{"compound": "perovskite BaTiO3 with 2 Pb for Ba in 8 formula units", "system": "one quasi-random cell, stress-free, space group Cm, pseudocubic axes a ≤ b ≤ c", "method": "LDA", "remark": "the same calculation in r2SCAN+rVV10 missed its lab check; the cell is polar, so this may be a frozen ferroelectric's response", "a-axis soft-mode frequency [cm^-1]": 49, "soft-mode frequency ωs in the b direction [cm^-1]": 49, "soft-mode frequency ωs in the c direction [cm^-1]": 49, "a-axis soft-mode contribution normalized to the a-axis ionic dielectric constant": 0.14, "b-axis soft-mode contribution normalized to the b-axis ionic dielectric constant": 0.14, "proportion of the ionic dielectric response along c arising from the soft phonon": 0.39}
{"compound": "superlattice of alternating (100) layers of anatase TiO2 and SnO2", "system": "2 and 1 cation planes in turn, stress-free, space group Imma, the ideal anatase cell's axes", "method": "r2SCAN+rVV10", "remark": "this method missed its lab check", "a-axis soft-mode frequency [cm^-1]": 160, "soft-mode frequency ωs in the b direction [cm^-1]": 82, "soft-mode frequency ωs in the c direction [cm^-1]": 313, "a-axis soft-mode contribution normalized to the a-axis ionic dielectric constant": 0.20, "b-axis soft-mode contribution normalized to the b-axis ionic dielectric constant": 0.16, "proportion of the ionic dielectric response along c arising from the soft phonon": 0.51}
{"compound": "perovskite-type KTaO3", "system": "(110) film at 0% biaxial strain, space group Pm-3m, pseudocubic axes a ≤ b", "method": "LDA", "remark": "the same calculation in r2SCAN+rVV10 missed its lab check; r2SCAN+rVV10 missed a lab check of how strain shifts anatase's soft mode; the soft mode is very sensitive to the pseudopotentials", "a-axis soft-mode frequency [cm^-1]": 102, "soft-mode frequency ωs in the b direction [cm^-1]": 102, "soft-mode frequency ωs in the c direction [cm^-1]": 104, "a-axis soft-mode contribution normalized to the a-axis ionic dielectric constant": 0.94, "b-axis soft-mode contribution normalized to the b-axis ionic dielectric constant": 0.94, "proportion of the ionic dielectric response along c arising from the soft phonon": 0.94}
{"compound": "perovskite SrZrO3 supercell of 8 formula units with 1 Zr replaced by Mg and 1 O removed", "system": "most favorable arrangement found, cell and ions relaxed, space group P1, referred to pseudo-cubic axes a ≤ b ≤ c", "method": "LDA", "remark": "the same calculation in r2SCAN+rVV10 missed its lab check", "a-axis soft-mode frequency [cm^-1]": 137, "soft-mode frequency ωs in the b direction [cm^-1]": 210, "soft-mode frequency ωs in the c direction [cm^-1]": 221, "a-axis soft-mode contribution normalized to the a-axis ionic dielectric constant": 0.06, "b-axis soft-mode contribution normalized to the b-axis ionic dielectric constant": 0.10, "proportion of the ionic dielectric response along c arising from the soft phonon": 0.13}
{"compound": "Ca-site co-substituted CaTiO3 perovskite (1 La + 1 Li, 8-f.u. cell)", "system": "lowest-energy configuration found, zero stress, space group Pm, pseudocubic axes with a ≤ b ≤ c", "method": "LDA", "remark": "the same calculation in r2SCAN+rVV10 missed its lab check; the perovskite cell's tilts and polarity may come from its cation order; the cell is polar, so this may be a frozen ferroelectric's response", "a-axis soft-mode frequency [cm^-1]": 109, "soft-mode frequency ωs in the b direction [cm^-1]": 108, "soft-mode frequency ωs in the c direction [cm^-1]": 246, "a-axis soft-mode contribution normalized to the a-axis ionic dielectric constant": 0.10, "b-axis soft-mode contribution normalized to the b-axis ionic dielectric constant": 0.34, "proportion of the ionic dielectric response along c arising from the soft phonon": 0.20}
{"compound": "perovskite CaTiO3 with 1 Pb for Ca in 8 formula units", "system": "stress-free, space group Pm, pseudocubic axes a ≤ b ≤ c", "method": "r2SCAN+rVV10", "remark": "this method missed its lab check; the perovskite cell's tilts and polarity may come from its cation order; the cell is polar, so this may be a frozen ferroelectric's response", "a-axis soft-mode frequency [cm^-1]": 75, "soft-mode frequency ωs in the b direction [cm^-1]": 83, "soft-mode frequency ωs in the c direction [cm^-1]": 109, "a-axis soft-mode contribution normalized to the a-axis ionic dielectric constant": 0.65, "b-axis soft-mode contribution normalized to the b-axis ionic dielectric constant": 0.31, "proportion of the ionic dielectric response along c arising from the soft phonon": 0.42}
{"compound": "superlattice of alternating (100) layers of anatase TiO2 and HfO2", "system": "2 and 2 cation planes in turn, stress-free, space group Pmna, the ideal anatase cell's axes", "method": "r2SCAN+rVV10", "remark": "this method missed its lab check; functionals give different space groups", "a-axis soft-mode frequency [cm^-1]": 250, "soft-mode frequency ωs in the b direction [cm^-1]": 67, "soft-mode frequency ωs in the c direction [cm^-1]": 272, "a-axis soft-mode contribution normalized to the a-axis ionic dielectric constant": 0.48, "b-axis soft-mode contribution normalized to the b-axis ionic dielectric constant": 0.46, "proportion of the ionic dielectric response along c arising from the soft phonon": 0.64}
{"compound": "perovskite SrZrO3 supercell of 8 formula units with 1 Zr replaced by Ca and 1 O removed", "system": "most favorable arrangement found, cell and ions relaxed, space group P1, referred to pseudo-cubic axes a ≤ b ≤ c", "method": "r2SCAN+rVV10", "remark": "this method missed its lab check; the cell is polar, so this may be a frozen ferroelectric's response", "a-axis soft-mode frequency [cm^-1]": 43, "soft-mode frequency ωs in the b direction [cm^-1]": 233, "soft-mode frequency ωs in the c direction [cm^-1]": 217, "a-axis soft-mode contribution normalized to the a-axis ionic dielectric constant": 0.23, "b-axis soft-mode contribution normalized to the b-axis ionic dielectric constant": 0.11, "proportion of the ionic dielectric response along c arising from the soft phonon": 0.08}
{"compound": "coherent, periodic (110) multilayer of perovskite-phase SrTiO3 and SrZrO3", "system": "2/2 period, free-standing, monoclinic Pc, apc ≤ bpc", "method": "r2SCAN+rVV10", "remark": "this method missed its lab check; the cell is polar, so this may be a frozen ferroelectric's response; omits the quantum motion that keeps real SrTiO3 non-polar", "a-axis soft-mode frequency [cm^-1]": 178, "soft-mode frequency ωs in the b direction [cm^-1]": 178, "soft-mode frequency ωs in the c direction [cm^-1]": 147, "a-axis soft-mode contribution normalized to the a-axis ionic dielectric constant": 0.16, "b-axis soft-mode contribution normalized to the b-axis ionic dielectric constant": 0.16, "proportion of the ionic dielectric response along c arising from the soft phonon": 0.14}
{"compound": "rutile TiO2 with 1 Zn for Ti and 1 W for Ti in 16 formula units", "system": "lowest arrangement found, stress-free, space group Fmm2, the ideal rutile cell's axes a ≤ b", "method": "LDA", "remark": "the same calculation in r2SCAN+rVV10 missed its lab check; undoped rutile TiO2 comes out much too soft", "a-axis soft-mode frequency [cm^-1]": 60, "soft-mode frequency ωs in the b direction [cm^-1]": 60, "soft-mode frequency ωs in the c direction [cm^-1]": 69, "a-axis soft-mode contribution normalized to the a-axis ionic dielectric constant": 0.17, "b-axis soft-mode contribution normalized to the b-axis ionic dielectric constant": 0.17, "proportion of the ionic dielectric response along c arising from the soft phonon": 0.34}
{"compound": "superlattice of alternating (100) layers of anatase TiO2 and SnO2", "system": "3 and 1 cation planes in turn, stress-free, space group Pmma, the ideal anatase cell's axes", "method": "LDA", "remark": "the same calculation in r2SCAN+rVV10 missed its lab check", "a-axis soft-mode frequency [cm^-1]": 140, "soft-mode frequency ωs in the b direction [cm^-1]": 43, "soft-mode frequency ωs in the c direction [cm^-1]": 314, "a-axis soft-mode contribution normalized to the a-axis ionic dielectric constant": 0.44, "b-axis soft-mode contribution normalized to the b-axis ionic dielectric constant": 0.15, "proportion of the ionic dielectric response along c arising from the soft phonon": 0.49}
{"compound": "coherent, periodic (111) multilayer of perovskite-phase SrTiO3 and BaZrO3", "system": "2/2 cation-plane stacking, zero stress, P1 symmetry, pseudocubic a ≤ b ≤ c", "method": "r2SCAN+rVV10", "remark": "this method missed its lab check; functionals disagree on how polar it is; the cell is polar, so this may be a frozen ferroelectric's response; omits the quantum motion that keeps real SrTiO3 non-polar", "a-axis soft-mode frequency [cm^-1]": 51, "soft-mode frequency ωs in the b direction [cm^-1]": 51, "soft-mode frequency ωs in the c direction [cm^-1]": 51, "a-axis soft-mode contribution normalized to the a-axis ionic dielectric constant": 0.17, "b-axis soft-mode contribution normalized to the b-axis ionic dielectric constant": 0.23, "proportion of the ionic dielectric response along c arising from the soft phonon": 0.73}
{"compound": "coherent, periodic (110) multilayer of perovskite-phase BaTiO3 and CaTiO3", "system": "1 and 1 cation planes in turn, stress-free, space group Amm2, pseudocubic axes a ≤ b", "method": "LDA", "remark": "the same calculation in r2SCAN+rVV10 missed its lab check; functionals give different forms of the perovskite cell; the cell is polar, so this may be a frozen ferroelectric's response", "a-axis soft-mode frequency [cm^-1]": 225, "soft-mode frequency ωs in the b direction [cm^-1]": 197, "soft-mode frequency ωs in the c direction [cm^-1]": 112, "a-axis soft-mode contribution normalized to the a-axis ionic dielectric constant": 0.81, "b-axis soft-mode contribution normalized to the b-axis ionic dielectric constant": 0.50, "proportion of the ionic dielectric response along c arising from the soft phonon": 0.17}
{"compound": "coherent, periodic (001) multilayer of perovskite-phase SrTiO3 and CaTiO3", "system": "3/1 SL, zero-stress cell, space group 26 (Pmc2₁), pseudocubic frame, a ≤ b", "method": "LDA", "remark": "the same calculation in r2SCAN+rVV10 missed its lab check; the cell is polar, so this may be a frozen ferroelectric's response; omits the quantum motion that keeps real SrTiO3 non-polar", "a-axis soft-mode frequency [cm^-1]": 91, "soft-mode frequency ωs in the b direction [cm^-1]": 91, "soft-mode frequency ωs in the c direction [cm^-1]": 91, "a-axis soft-mode contribution normalized to the a-axis ionic dielectric constant": 0.13, "b-axis soft-mode contribution normalized to the b-axis ionic dielectric constant": 0.13, "proportion of the ionic dielectric response along c arising from the soft phonon": 0.58}
{"compound": "TiO2 in the rutile structure with Ti partially replaced by Y and Sb (1 and 1, respectively, in 16 formula units)", "system": "space group Cm, lowest-energy configuration sampled, fully relaxed at zero pressure, a ≤ b in the parent rutile frame", "method": "PBEsol", "remark": "the same calculation in r2SCAN+rVV10 missed its lab check; the rutile cell can't hold a distortion that may lower it; functionals disagree on how polar it is; the cell is polar, so this may be a frozen ferroelectric's response; undoped rutile TiO2 comes out much too soft", "a-axis soft-mode frequency [cm^-1]": 37, "soft-mode frequency ωs in the b direction [cm^-1]": 37, "soft-mode frequency ωs in the c direction [cm^-1]": 103, "a-axis soft-mode contribution normalized to the a-axis ionic dielectric constant": 0.36, "b-axis soft-mode contribution normalized to the b-axis ionic dielectric constant": 0.36, "proportion of the ionic dielectric response along c arising from the soft phonon": 0.12}
{"compound": "anatase-type TiO2 doped with 1 Ti-site Nd and 1 O-site F per 16 formula units", "system": "lowest-energy config. found, stress σ = 0, s.g. P1, ideal anatase axes a ≤ b", "method": "PBEsol", "remark": "the same calculation in r2SCAN+rVV10 missed its lab check; the cell is polar, so this may be a frozen ferroelectric's response", "a-axis soft-mode frequency [cm^-1]": 246, "soft-mode frequency ωs in the b direction [cm^-1]": 233, "soft-mode frequency ωs in the c direction [cm^-1]": 266, "a-axis soft-mode contribution normalized to the a-axis ionic dielectric constant": 0.53, "b-axis soft-mode contribution normalized to the b-axis ionic dielectric constant": 0.32, "proportion of the ionic dielectric response along c arising from the soft phonon": 0.15}